Computed values

* a-InGaZnO4, Zn atom (bonded to 5 O; 3.38 Å from the defect) at interstitial H (charge -1; as H on metal; nearest metals Ga at 1.7 Å, Zn at 1.7 Å, Zn at 2.8 Å, Ga at 3.1 Å and Zn at 3.2 Å): r2SCAN (remark: such values missed their lab check; a learned potential made the glass; usually not the lowest form at this charge) ⁶⁷Zn quadrupole coupling C_Q (eQV_zz/h) -8.2 MHz, EFG tensor asymmetry 0.59
* a-InGaZnO (In:Ga:Zn = 3:2:1), Zn atom (neighbours O at 1.94, 1.99, 2.03 and 2.03 Å; nearest metal Ga at 3.02 Å; 2.9 Å from the defect) at an O vacancy (charge +2; the missing O was bonded to 3 In and 1 Ga; nearest metals Ga at 2.1 Å, In at 2.3 Å, In at 2.4 Å, In at 2.8 Å and Zn at 2.9 Å): LAK on r2SCAN geometries (remark: such values missed their lab check; a learned potential made the glass; includes a lasting rearrangement of the glass) ⁶⁷Zn quadrupole coupling C_Q (eQV_zz/h) 21.5 MHz, EFG tensor asymmetry 0.63
* a-InGaZnO (In:Ga:Zn = 4:1:1), Zn atom (bonded to 4 O at 1.87 to 2.11 Å), quenched sample no. 1, free of defects: HSE06 on r2SCAN geometries (remark: such values missed their lab check; a learned potential made the glass) ⁶⁷Zn quadrupole coupling C_Q (eQV_zz/h) -32.8 MHz
* a-InGaZnO (In:Ga:Zn = 1:1:2), Zn atom (bonded to 5 O; 2.57 Å from the defect) at interstitial H (charge +1; as a hydroxyl; nearest metals Zn at 2.3 Å, Zn at 2.6 Å, Zn at 2.6 Å, In at 2.7 Å and In at 2.8 Å): r2SCAN (remark: such values missed their lab check; a learned potential made the glass) ⁶⁷Zn quadrupole coupling C_Q (eQV_zz/h) -11.5 MHz, EFG tensor asymmetry 0.74
* amorphous indium-zinc oxide (1:3 In:Zn), Zn atom (bonded to 5 O; 3.24 Å from the defect) at an O vacancy (charge +2; the missing O was bonded to 2 In and 2 Zn; nearest metals In at 2.1 Å, Zn at 2.6 Å, Zn at 2.6 Å, In at 2.7 Å and Zn at 3.2 Å): HSE06 on r2SCAN geometries (remark: such values missed their lab check; a learned potential made the glass; includes a lasting rearrangement of the glass) ⁶⁷Zn quadrupole coupling C_Q (eQV_zz/h) 23.5 MHz